With HISS, we obtain for interstitial O near the Al2O3–In0.5Ga0.5As(001) interface (As-terminated In0.5Ga0.5As) (8.6 Å into the In0.5Ga0.5As from interface 1, the upper As-terminated (001) face of In0.5Ga0.5As against Al2O3, bonded to 1 As + 1 Ga at charge 0, bonded to 2 Ga + 2 In at charge -2, Fermi level at the VBM of In0.5Ga0.5As, against O2 molecules) (remark: one site in one model; its depth differs with its charge; not checked against measurements) a formation energy of the defect with charge q = -2 of 1.46 eV. Calculations on (10-10) cleavage through a layer of substitutional S on N sites in tantalum mononitride (No. 187) (WC prototype, S coverage 2.95 nm⁻², i.e. 1 S per 4 primitive in-plane cells, charge-neutral supercell, cut through an interplanar gap of 1.70 Å, one face N-terminated and the other Ta-terminated) with r2SCAN+rVV10 on r2SCAN geometries (remark: not checked against measurements; r2SCAN probably overstates the clean faces' magnetism; the clean faces are a reconstruction, which may need heat to form) yield a change in relaxed cleavage energy per sulfur atom (energy of segregation from the crystal to the cleaved surface, negative means embrittlement) of -3.64 eV, a relative change in relaxed cleavage energy compared with the pristine crystal of -34.9 % and a relaxed cleavage energy (sum over both faces) of 3.21 J/m². Calculations on an ordered monolayer of the carboxylic acid C19H38O2 (R-COOH → RCOO* + ½ H2, R = octadecyl) on Al(111) (clean surface) (molecules packed at 4.84 per nm², 1 to a cell) with BEEF-vdW on rev-vdW-DF2 geometries (remark: not checked against measurements) yield a surface work function prior to functionalisation of 4.32 eV. Calculations on a nitrogen substitutional paired with interstitial oxygen (N_Si–O_i) in silicon (spin state with total moment 1 μB for defect charge 0 and 0 μB for defect charge -1) with DD-r2SCAN yield a charge-state transition level (0/-) referenced to the VBM of 0.97 eV and a charge-state transition level (0/-) under the CBM of 0.18 eV. Calculations on the gas-phase reaction TiCl4 + CH3CH2OH → Ti(CH3CH2O)Cl3 + HCl with transition-state theory with Eckart tunneling on r2SCAN-D4//ωB97X-D3(BJ) (remark: the same calculation in ωB97M-V missed its lab check on rates) yield a log10 of the bimolecular rate constant in cm³/(molecule·s) at 100 °C (high-pressure limit) of -15.0, a log10 of the bimolecular rate constant in cm³/(molecule·s) at 200 °C (high-pressure limit) of -14.8, a log10 of the bimolecular rate constant in cm³/(molecule·s) at 300 °C (high-pressure limit) of -14.7 and a log10 of the bimolecular rate constant in cm³/(molecule·s) at 400 °C (high-pressure limit) of -14.6. Calculations on the band of the Si-O stretch of OH bonded to Si (mixed with the bend of OH bonded to Si; motion of the slab's own bonds; the lower in wavenumber of 2 such; 2 modes per cell) at the reacting site before the step O-H* + Ir(MeCp)(chd) → O-Ir(chd)* + MeCpH (chd = 1,3-cyclohexadiene) on SiO2(101) (α-cristobalite, 4.9 single silanols/nm²) (1.6 nm² surface cell) with r2SCAN+rVV10 (remark: such values missed their lab check in r2SCAN+rVV10) yield an intensity-weighted mean harmonic frequency of 905 1/cm. Calculations on the reaction Al(CH3CH(CH2)CH3)3* → Al(CH3CH(CH2)CH3)2* + CH3CH(CH2)CH3* on Al/Sc-terminated Al3Sc(111) precovered with 2.5 (Cp) per nm² (supercell area of 2.03 nm²) with harmonic transition-state theory on r2SCAN+rVV10//rev-vdW-DF2 (remark: the same calculation in rev-vdW-DF2 missed its lab check on clean surfaces' barriers; the surface itself rearranges; any barrier to entering the layer is left out; may be too fast, as any rise to the separated fragments isn't counted) yield a log10 of the reactive sticking probability at 300 °C, assuming no blocking by the layer of -6.2. Calculations on an O atom (bonded to 2 Ga and 1 Zn at 1.83 to 1.98 Å) (the lower in coupling of 2 such) in a-GaZnO (Ga:Zn = 1:1) (defect-free quenched configuration #6) with LAK on r2SCAN geometries (remark: such values missed their lab check; a learned potential made the glass) yield a C_Q(¹⁷O) of 4.45 MHz. Calculations on Rh replacing one Si atom at a depth of 0.6 Å in Ni-terminated δ-Ni2Si(100) (cell edges b₀ < a₀ < c₀) with rev-vdW-DF2 (remark: this method missed its lab check on pure metals) yield a segregation energy E_seg with respect to the same type of site at a depth of 3.5 Å (negative if this site is favoured) of -0.18 eV. Calculations on a C atom (in C2H5Zn; bonded to 3 H and C) of the adsorbed product of the step ZnEt2 → ZnEt* + Et* on bare wurtzite ZnO(10-10) (coverage 0.75 per nm²) with PBEsol ΔSCF on r2SCAN+rVV10 geometries (remark: not checked against measurements; the product may have lower forms) yield a C 1s chemical shift with respect to C bonded to 3 H and C in diethylzinc vapor of -0.40 eV. With PBEsol ΔSCF on r2SCAN+rVV10 geometries, we obtain for a surface Ti atom (bonded to 5 O, and to F of the adsorbate; 1.6 Å below the adsorbate-free surface's top heavy atom; one of 2 alike) beside reacted XeF2 (split into Xe (with no bond to the surface) and 2 × F (on Ti)) on hydroxylated anatase TiO2 (001) facet with 4.7 singly coordinated OH groups per nm² (adsorption density 0.78 nm⁻²) (remark: its lab check passed, but had no case like this; the real surface's full reconstruction is left out; its calibration, in a metal, may not carry over; other products may be lower; less sure for a transition metal in a compound) a binding energy Eb of the titanium 2p3/2 level with respect to the vacuum level of the surface without adsorbates (calibrated to one measured line) of 463.06 eV. Calculations on the gas-phase insertion SiCl(CH3)3 + SiHCl → CH3Si(CH3)2SiHCl2 with r2SCAN-D4//ωB97X-D3(BJ) yield an enthalpy of reaction at 298 K of -190.0 kJ mol⁻¹. With DFT-PBEsol, we obtain for the band of the Mo-B stretch of B bonded to two Cl and three Mo (mixed with the B-Cl stretch of Cl bonded to B and two Mo; one mode per cell) at the reacting site after the step BCl3 → BCl2* + Cl* on bare (110)-oriented Mo (1.1 nm² surface cell) (remark: not checked against measurements; the product may have lower forms) an IR intensity per cell with the field normal to the surface of 0.2 km/mol. With HSE06-D3//r2SCAN+rVV10, we obtain for MeOH adsorbed on bare diamond(100), with symmetric dimers (2×1) (molecular adsorbate, areal density 0.99 nm⁻²) (remark: the same calculation in r2SCAN+rVV10 missed its lab check; at best metastable, as a reacted form is lower in r2SCAN+rVV10) a binding energy to the surface (negative if bound) of -0.30 eV. Calculations on an O atom (neighbours Ga at 1.93 Å (which has 4 O), Zn at 1.98 Å (4 O), In at 2.27 Å (5 O), In at 2.31 Å (6 O); 2.77 Å from the defect) at an O vacancy (charge +2; the missing O was bonded to 2 In, 1 Ga and 1 Zn; nearest metals In at 1.9 Å, Ga at 2.0 Å, In at 2.6 Å, In at 2.9 Å and Zn at 3.2 Å) in amorphous indium gallium zinc oxide with an atomic ratio of In:Ga:Zn = 3:1:2 (spectrum broadened by 1 eV, photon energies calibrated using the experimental ZnO peak) with r2SCAN with half a core hole (remark: not checked against measurements; a learned potential made the glass; includes a lasting rearrangement of the glass) yield an O K-edge XAS peak cross-section (1st of 2 peaks) of 1.06 Mb and an O K-edge absorption cross section at the 2nd of 2 peaks of 1.21 Mb. With r2SCAN-D4/SMD//B3LYP-D4, we obtain for the aqueous oxidation of the Si-Ge bond of SiH2F-GeH3 (a cluster model of SiGe) by HO2⁻ (3 further explicit waters, etchant at 1 mol/L, an alternative to the lowest path found, multistep oxidation) (remark: this method missed its lab check; rough, as a constrained structure stands in for a saddle; ωB97M-V's barriers for Ge and SiGe are far above those from measured etch rates) a free energy of activation ΔG_act (25 °C, max. rise from reactants or any prior minimum) of 34.7 kJ mol⁻¹.